DFT results

According to r²SCAN, the Cr3Si-type Mo3Al(111) surface (terminated by a half layer of Al, with 3 Mo beneath) has a surface energy γ of 3.31 J/m2.
According to r²SCAN, the Ge1 Pd8(301) surface [I4/mmm, #139] (Ge1 Pd8-terminated, with Ge1 Pd8 beneath) has a surface energy γ of 1.38 J/m2.
At the r²SCAN level, the (110) surface of Ti5Te [Cmmm] (ending in half a plane of Te over Ti) shows a surface energy γ of 1.40 J/m2.
According to r²SCAN, the Si1 Ti2(101) surface [I4/mcm, #140] (Ti-terminated, with Si beneath) has a surface energy γ of 2.26 J/m2.
According to r²SCAN, the Co4 Pt5(110) surface [I4/mmm, #139] (Co-terminated, with 2 Pt beneath) has a surface energy γ of 1.91 J/m2.
According to r²SCAN, the (201) surface of Ti4C3O [Cmmm] (ending in Ti4C3O over Ti4C3O) has a surface energy γ of 1.64 J/m2.
At the r²SCAN+rVV10 level, the In2 S1 Te2(130) surface [Imm2, #44] (In-terminated, with Te beneath) shows a surface energy γ of 0.41 J/m2.
At the r²SCAN level, the In3 N2 Y7(110) surface [Cmmm, #65] (terminated by a half layer of Y, with YN, Y and In beneath) shows a surface energy γ of 1.25 J/m2.
At the r²SCAN level, the (10-11) surface of SmCrGe3 [P63/mmc] (ending in half a plane of Cr over Sm) shows a surface energy γ of 1.02 J/m2.
At the r²SCAN level, the Bi2 Ni1 O6(001) surface [P4_2/mnm, #136] (terminated by a half layer of NiO2, with BiO2 beneath) shows a surface energy γ of 1.21 J/m2.
At the r²SCAN level, the Ga2 Pd1 Tm1(110) surface [Cmcm, #63] (Tm-terminated, with Pd beneath) shows a surface energy γ of 1.57 J/m2.
According to r²SCAN+U, the (010) surface of vanadium dioxide (VO2) [Pca2_1, #29] (O-terminated, with V, O and O beneath) has a surface energy γ of 1.33 J/m2.
At the r²SCAN level, the (111) surface of Fe3Ge [Pm-3m] (ending in Fe3Ge over Fe3Ge) shows a surface energy γ of 1.79 J/m2.
At the r²SCAN+rVV10 level, the (10-11) surface of La2Ga2Te [R-3m] (ending in La over Ga) shows a surface energy γ of 1.23 J/m2.
At the r²SCAN+rVV10 level, the Ag2 Fe1 Se4 Sn1(110) surface [Pmn2_1, #31] (Sn-terminated, with Se beneath) shows a surface energy γ of 0.44 J/m2.
According to r²SCAN+rVV10, the (12-1) surface of barium bromosilicate (Ba5SiO4Br6) [C2/c, #15] (Si-terminated, with BaOBr2 beneath) has a surface energy γ of 0.62 J/m2.
At the r²SCAN level, the (110) surface of magnesium heptaboride (MgB7) [Imma, #74] (terminated by a half layer of Mg, with 2 B beneath) shows a surface energy γ of 3.01 J/m2.
According to r²SCAN, the In1 O5 V2(001) surface [Cmcm, #63] (terminated by a half layer of InO, with O beneath) has a surface energy γ of 0.88 J/m2.
At the r²SCAN level, the (001) surface of Ba2Cu3VS6 [C2/c] (ending in Cu over S) shows a surface energy γ of 0.45 J/m2.
At the r²SCAN level, the K2 Mn3 S4(001) surface [P2/c, #13] (terminated by a half layer of KMn, with S beneath) shows a surface energy γ of 0.63 J/m2.
At the r²SCAN level, the Al1 Mg1 Si1(001) surface [Pnma, #62] (Mg-terminated, with Si beneath) shows a surface energy γ of 0.72 J/m2.
According to r²SCAN, the Al5 La1 Ni2(100) surface [Immm, #71] (Al5 La1 Ni2-terminated, with Al5 La1 Ni2 beneath) has a surface energy γ of 1.58 J/m2.
At the r²SCAN level, the Sn1 Ti2(10-10) surface [P6_3/mmc, #194] (TiSn-terminated, with 2 Ti beneath) shows a surface energy γ of 1.80 J/m2.
At the r²SCAN level, the N1 Sc1 Ti2(110) surface [Cmmm, #65] (terminated by a half layer of Sc, with Ti beneath) shows a surface energy γ of 2.07 J/m2.
According to r²SCAN, the Al6 Fe5(123) surface [Immm, #71] (Fe2Al3-terminated, with Fe beneath) has a surface energy γ of 1.68 J/m2.
According to r²SCAN, the Au4 Ca3(11-20) surface [R-3, #148] (terminated by a half layer of Au, with Ca beneath) has a surface energy γ of 0.80 J/m2.
According to r²SCAN, the (001) surface of Ta2Mo2C3 [C2/m] (ending in Mo over C) has a surface energy γ of 2.35 J/m2.
According to r²SCAN, the (100) surface of lithium dihydrogen phosphite (LiH2PO3) [Pna2_1, #33] (O-terminated, with Li beneath) has a surface energy γ of 0.36 J/m2.
At the r²SCAN level, the (001) surface of Cu3SbSe4 [I-42m] (ending in half a plane of Cu over 2 Se) shows a surface energy γ of 0.37 J/m2.
At the r²SCAN level, the Rh5 Ru1 Y6(100) surface [Cmmm, #65] (Rh5 Ru1 Y6-terminated, with Rh5 Ru1 Y6 beneath) shows a surface energy γ of 1.52 J/m2.
According to r²SCAN, the O1 Sc3 Zn1(110) surface [Pm-3m, #221] (terminated by a half layer of Sc, with ScZnO beneath) has a surface energy γ of 1.66 J/m2.
According to r²SCAN, the (101) surface of barium molybdate (BaMoO4) [I4_1/amd, #141] (Ba-terminated, with 2 O beneath) has a surface energy γ of 0.47 J/m2.